First-principles data

one Br atom on free-standing graphene with a six-atom hole (one ring) whose 6 rim atoms each carry one H, where it lands by r²SCAN+rVV10 (remark: within the noise) => highest harmonic vibrational frequency of the guest (sheet fixed) 78 cm^-1, 2nd highest harmonic wavenumber of the guest with the sheet frozen 66 cm^-1, 3rd highest harmonic wavenumber of the guest with the sheet frozen 60 cm^-1
amorphous Ga-Zn mixed oxide with a molar Ga-to-Zn ratio of 1:2, O atom (bonded to 2 Ga and 1 Zn; 3.38 Å from the defect) at an O vacancy holding two H (charge +2; as one H on metal and a hydroxyl; the missing O was bonded to 1 Ga and 3 Zn; nearest metals Zn at 1.7 Å, Zn at 2.0 Å, Zn at 2.9 Å, Ga at 3.0 Å and Zn at 3.1 Å) by LAK on r²SCAN geometries (remark: such values missed their lab check; a learned potential made the glass; includes a lasting rearrangement of the glass; the sign means little, as η is near 1) => ¹⁷O QCC (C_Q) 4.36 MHz
cubic yttrium oxide, vacancy-assisted diffusion of substitutional Zr on Y sites, path: the lowest for long-range travel, charge -2 by HSE06 hybrid DFT (remark: a rival form or path lies close; not checked against measurements) => lowest principal component of the activation elastic dipole tensor, transition state minus the orientation average of the ground state (positive if the crystal expands) -4.8 eV, ΔP2 (ΔP1 ≤ ΔP2 ≤ ΔP3), principal values of the saddle-point elastic dipole minus the orientation-averaged ground-state dipole, positive = expansive 7.0 eV, largest principal value of the saddle-point elastic dipole tensor relative to the orientationally averaged ground-state dipole tensor (positive for lattice expansion) 16.2 eV
layered hexagonal AlN co-doped with 8.33 cat% Ca and 8.33 cat% Zr, held flat, +2% biaxial strain relative to the wurtzite phase's (0001) plane, one Al40Ca4Zr4N48 SQS cell by HSE06 on r²SCAN+rVV10 geometries (remark: not checked against measurements) => energy of the highest occupied state measured from the wurtzite film's, with the anions as the common reference 0.78 eV, ΔEc (conduction-band edge minus that of the wurtzite film, anion-referenced) -0.03 eV
w-aluminum nitride, Zn at the Al position complexed with Ca at the Al position, lowest-energy configuration for each charge state by HSE06 hybrid DFT (remark: the spin is unsure; not checked against measurements) => E(+/0) - E_VBM 0.41 eV, rate of change with pressure of ET − EV for the (+1/0) level -2 meV/GPa, rate of change with pressure of EC − ET for the (+1/0) level 45 meV/GPa
amorphous In-Ga mixed oxide with a molar In-to-Ga ratio of 1:2, O atom (bonded to 3 Ga; 3.41 Å from the defect) at interstitial H (charge +1; as a hydroxyl; nearest metals Ga at 2.4 Å, In at 2.6 Å, Ga at 3.1 Å, Ga at 3.2 Å and In at 3.2 Å) by LAK on r²SCAN geometries (remark: such values missed their lab check; a learned potential made the glass; includes a lasting rearrangement of the glass) => ¹⁷O QCC (C_Q) 4.63 MHz
WO3 in non-crystalline form, reaction W-O + NH3 → W-NH2 + H-O of one molecule with one W-O bond, for one 1.83 Å W–O bond selected for low product energy, attacked W coordinated by 6 O, leaving O by 2 W, W–O–W angle 112° by PBE0-D3(BJ) on r²SCAN+rVV10 geometries (remark: not checked against measurements; a learned potential made the glass; other bonds change too; its cells are open ones, with large voids; the search is unsure in glasses with a metal) => ΔE(free molecule + empty glass → pre-reaction complex) -1.02 eV
Al3Zr (zirconium trialuminide) [I4/mmm], free-standing 0.83 nm thick (101) film, D0₂₃ structure, symmetric Al-terminated slab of 17 layers, cut 0.49 Å above the next Al atomic plane by r2SCAN meta-GGA => separation of atomic planes 1 and 2 from the top after relaxation 0.536 Å, separation of atomic planes 2 and 3 from the top after relaxation 0.455 Å, separation of atomic planes 3 and 4 from the top after relaxation 0.330 Å
CH3NC(CH3)NCH2* → CH3NC(CH2)NCH2* + H* step on the (001) face of Al/Cu-terminated η2-CuAl, indexed with b < c < a by harmonic transition-state theory on r²SCAN+rVV10//rev-vdW-DF2 (remark: the same calculation in rev-vdW-DF2 missed its lab check on barriers) => log₁₀ of the forward rate constant kf (s⁻¹) at 200 °C -2.7, log₁₀ of the forward rate constant kf (s⁻¹) at 300 °C 0.0, log₁₀ of the forward rate constant kf (s⁻¹) at 400 °C 1.9, log₁₀(k_−1/s⁻¹), reverse step, per site with θ = 1 for each reacting adsorbate, T = 300 °C 6.7, log10 of the reaction probability per gas-surface collision at 300 °C 0.0
amorphous In-Ga-Zn oxide (In:Ga:Zn = 1:4:1), Ga atom (bonded to 4 O; 3.47 Å from the defect) at interstitial H (charge -1; as a hydroxyl; nearest metals Ga at 2.4 Å, Zn at 2.4 Å, Ga at 2.5 Å, Ga at 2.5 Å and In at 2.8 Å) by r2SCAN meta-GGA (remark: not checked against measurements; a learned potential made the glass; metals trap two of the electrons, and in HSE06 such forms are almost never as stable as charge +1; without the cell's charged background, about 0.2 eV higher per unit of positive charge; with the core hole its sign may differ) => ΔEB(Ga 1s, initial state) with respect to the pristine-film Ga average -0.03 eV, initial-state Ga 1s core-level shift (CLS) from the same atom's binding energy in the pristine structure -0.09 eV
α-quartz SiO2 [P3221], interstitial B, net spin 0 μB at charge +3 and 1 μB at charge +2 by HSE06 hybrid DFT (remark: one charge is never the lowest (negative U); an unsure charge correction; such values missed their lab check) => ΔE_rel at q = +3, initial geometry q = +2 3.56 eV
the second transition state in the aqueous cleavage of the Si-C bond of SiF3-CH3 (a cluster model of a low-k organosilicate) by water, 1 further explicit water, in pure water, associative path; at this point: Si-C breaks and 2 H transfers by ωB97M-V/SMD//B3LYP-D4 => Wiberg bond order (WBO) of the silicon–carbon bond to the leaving group 0.47, central Si atomic charge (IAO) 1.98 e, leaving-carbon IAO charge -0.91 e
Al(CH3CH(CH2)CH3)2(Me-amd) adsorbed on Al-terminated Ni2Al3(10-11), Me-amd: N,N'-dimethylacetamidinate by detailed balance with unit sticking on r²SCAN+rVV10//rev-vdW-DF2 (remark: the same calculation in rev-vdW-DF2 missed its lab check on binding energies) => base-10 logarithm of the desorption rate constant in s⁻¹ at 200 °C -4.1, base-10 logarithm of the desorption rate constant in s⁻¹ at 300 °C 0.4, base-10 logarithm of the desorption rate constant in s⁻¹ at 400 °C 3.6
interstitial H near the GeO2/Ge(110) interface, within amorphous GeO2, 5.6 Å off interface 2, attached to 1 O in charge state q = +1, to 1 O in charge state q = -1 by HSE06 hybrid DFT (remark: one site in one model; its rebonding leaves an atom further out short of a bond; the H stays a proton, with its electrons on the stack's own atoms; this method missed its lab check; includes rebonding) => configuration-coordinate difference ΔQ between the +1 and -1 charge states 13.0 amu^½ Å
amorphous TiSi2O6, one Kr atom by PBE0-D3(BJ) on r²SCAN+rVV10 geometries (remark: not checked against measurements; a learned potential made the glass) => median permeation activation energy EP (5 cells, maximum along the most favorable pathway through the glass, measured from the free gas) 2.03 eV
TaP [I41md], free-standing 2.85 nm thick (001) film, 20 atomic layers, unlike faces with the top one Ta-terminated, 300 K, current along the less conductive in-plane <100> axis by PBEsol on rescaled r²SCAN geometries (remark: not checked against measurements; functionals differ widely on its moments) => ballistic conductance per unit width for a Fermi level shift of -0.2 eV 13.7 G₀/nm, ballistic conductance per unit width for a Fermi level shift of -0.1 eV 12.3 G₀/nm, ballistic conductance per unit width for a Fermi level shift of +0.1 eV 7.76 G₀/nm, ballistic conductance per unit width for a Fermi level shift of +0.2 eV 6.83 G₀/nm
reactant complex (RC) for the ligand-exchange reaction GaF3 + SiCl4 → GaClF2 + SiCl3F in the gas phase, singlet spin state by PW6B95-D3(BJ)//ωB97X-D3(BJ) (remark: not checked against measurements) => enthalpy change from the free reactants at 298 K -37.0 kJ mol⁻¹
antipolar orthorhombic HfO2 (space group Pbca) with substitutional strontium at 3.12% of cation sites, charge-compensating vacancies at 1.56% of O sites and uncompensated vacancies at another 1.56% of O sites, no applied stress, one SQS realization with cell contents Hf31SrO62 by DFT-LDA (remark: not checked against measurements) => E − E_Pca2_1 -15.4 meV per formula unit
zinc-blende gallium phosphide [F-43m], Hg at the Ga position, charge 0, spin 1/2, about Cs symmetry, nucleus: P with 4 Ga at 2.36 Å, 7.84 Å from the atom with the most spin, mean of 2 alike by r²SCAN on HSE06 geometries (remark: probably depends on the cell's size; sensitive to the k-mesh) => spin density integrated over the atom's Voronoi cell 0.021 electrons
gas-phase protolysis Sc(acac)3 + HI → Sc(acac)2I + Hacac, Hacac: acetylacetone (enol), acac: acetylacetonate by transition-state theory with Eckart tunneling on ωB97M-V//ωB97X-D3(BJ) (remark: this method missed its lab check on rates; overstated, as the saddle lies below the reactants) => log10 of the per-collision reaction probability at 100 °C in the high-pressure limit -5.4, log10 of the per-collision reaction probability at 200 °C in the high-pressure limit -5.4, log10 of the per-collision reaction probability at 300 °C in the high-pressure limit -5.3, log10 of the per-collision reaction probability at 400 °C in the high-pressure limit -5.3
amorphous In-Zn oxide (In:Zn = 1:5), Zn atom (bonded to 3 O; to 4 O without the defect; 2.24 Å from the defect) at an O vacancy (charge +2; the missing O was bonded to 4 Zn; nearest metals Zn at 2.2 Å, Zn at 2.2 Å, Zn at 2.3 Å, Zn at 2.6 Å and In at 2.9 Å) by r2SCAN meta-GGA (remark: not checked against measurements; a learned potential made the glass; without the cell's charged background, about 0.2 eV higher per unit of positive charge; with the core hole its sign may differ) => ΔEB(Zn 1s, initial state) with respect to the pristine-film Zn average 0.72 eV, initial-state Zn 1s core-level shift (CLS) from the same atom's binding energy in the pristine structure 0.67 eV
Sb-doped 4H-SiC (P6₃mc, 0.781% of C sites substituted, 3.8×10²⁰ cm⁻³), neutral dopant in a periodic supercell, hexagonal site with 4 Si neighbors, undoped r2SCAN lattice parameters, 3m site symmetry, without SOC by r2SCAN meta-GGA (remark: the same calculation in HSE06 missed its lab check; another form is close in energy, and other methods may prefer it) => electron optical mass parallel to c for the rigid-band host at equal carrier concentration 0.450 m₀, Drude effective mass transverse to the c axis of the dopant-free host with the same number of electrons in rigid bands 0.389 m₀
diffusion of the Si vacancy along the coincidence interface of tetragonal MoSi2(110) with bcc Ta(110), matched at 3:7 surface cells, rotated by 24.7°, Ta strained by 1.4% and -3.1% by RPBE (remark: the same calculation in r2SCAN missed its lab check; an idealized interface) => migration barrier in the easiest direction minus the bulk's, plus the segregation energy 0.10 eV
decomposition of Si3H8* to SiH3SiHSiH3* + H* on Ru/Si-terminated RuSi(110) in the CsCl structure type, preloaded with 12.3 O/nm², lateral cell area: 0.97 nm² by rev-vdW-DF2 (remark: this method missed its lab check on clean surfaces' barriers; the surface itself rearranges; an adsorbed state may be short-lived; the layer rearranges into a lower form than its reference; the layer has a lower arrangement that the search missed; the barrier may be too high, as the path starts above the reactants' lowest state; counts from the reactant's rearranged layer; the top may be too high, as its layer is in a higher form than the reactant's; the search may have missed a lower arrangement of the layer; may include a further rebuilding of the surface; a lower path, on which other bonds change too, may exist) => reverse activation energy relative to the separately adsorbed products 1.17 eV
cleavage of the Ge–Ge bond in GeH2(GeH3)-GeH3 (Ge cluster model) by F⁻ in aqueous solution, extra explicit H2O: 2, etchant: 1 mol/L, pathway: direct, no adduct by r²SCAN-D4/SMD//B3LYP-D4 (remark: this method missed its lab check) => Gibbs free energy of association of the separated reactants into the reactant complex at 25 °C 32.8 kJ mol⁻¹, ΔG(INT1) relative to the separated reactants, bond broken with a new group on the center, 25 °C 120.4 kJ mol⁻¹, relative Gibbs energy ΔG of INT2 (bond cleaved, incoming group bound to the central atom, 25 °C, separated reactants as zero) 121.5 kJ mol⁻¹, relative Gibbs energy of the third transition state (hydrogen transfer, 25 °C, separated reactants = 0) 130.1 kJ mol⁻¹, ΔGPC relative to isolated reactants (T = 25 °C) 60.3 kJ mol⁻¹
aqueous [Ba(C4H5O6)(H2O)8]⁺, tricapped trigonal prismatic, singlet, ligand bound by 1 carboxyl O, protonated at alcohol O ×2 and carboxyl O; ligand, in any protonation state: L-tartrate by B3LYP-D4/C-PCM with no outer waters => Ba–O(carboxyl) distance 2.819 Å, minimum Ba–O(H2O) bond distance 2.831 Å, largest Ba–Ow bond distance 2.983 Å
reaction Ru(CH3)Cp(CO)2* + H* → Ru(CH3)(CO)2* + CpH* on Ru(0001) by harmonic transition-state theory on optB88-vdW//rev-vdW-DF2 (remark: the same calculation in rev-vdW-DF2 missed its lab check on barriers; a ligand is bound by another atom than usual; only an estimate, as no saddle converged) => log₁₀(k_−1/s⁻¹), reverse step, per site with θ = 1 for each reacting adsorbate, T = 300 °C 2.7
SiH3Cl* → SiH2Cl* + H* on CoSi2(111), Si-terminated, 1.3 iPr-amd nm⁻² precoverage, 1.49 nm² cell, iPr-amd: N,N'-diisopropylacetamidinate by harmonic transition-state theory on RPBE//rev-vdW-DF2 (remark: DFT didn't follow the whole path) => log₁₀(k_−1/s⁻¹), reverse step, per site with θ = 1 for each reacting adsorbate, T = 300 °C 1.7
rocksalt MgO/ZnO (001) superlattice, 2 + 1 cation monolayers per repeat, unstressed cell, I4/mmm, pseudocubic axes (a ≤ b), single domain, 0 K, clamped (fixed strain) by DFT (PBEsol) (remark: not checked against measurements; r2SCAN+rVV10 misses the rise in permittivity seen in real (Be,Mg)O films) => average static permittivity ⟨εs⟩ 13.9, static dielectric constant perpendicular to the layers 13.3, static κ along the a axis 14.2, static permittivity εb 14.2, static k value in the c direction 13.3
gas-phase reaction MoH2Cp2 + SiH(NH2)3 → MoH3Cp + Si(NH2)3(cyclo[CHCHCHCHCH]), second reactant: a molecular model of a hydride on nitride; surface modeled: silicon nitride by ωB97X-D3(BJ) => ΔS of reaction at 1 bar and 298 K 68.2 J/(mol K), change in zero-point energy on reaction -19.4 kJ mol⁻¹
wurtzite AlN with Li on 8.33% of the cation sites and V on 8.33% of the cation sites, stress-free, one quasi-random Al40Li4V4N48 cell, lowest unconstrained path found for polarization reversal in 48 formula units by r²SCAN+rVV10 (remark: an electronic state is unsure) => cell volume per cation at the saddle point 21.33 Å3, lattice parameter ratio c/a of the transition-state structure 1.584
gaseous BH2(OEt), name: ethoxyborane by binary-encounter-Bethe (BEB) theory on G0W0 levels//ωB97X-D3(BJ) (remark: not checked against measurements) => electron-impact total ionization cross section (TICS) at 100 eV 9.64 Å², electron-impact total ionization cross section (TICS) at 200 eV 7.77 Å², electron-impact total ionization cross section (TICS) at 500 eV 4.61 Å², electron-impact total ionization cross section (TICS) at 1000 eV 2.81 Å²